According to PBEsol, La2PdCuGe2 in P-6m2, hexagonal has a calculated band gap of 0.00 eV.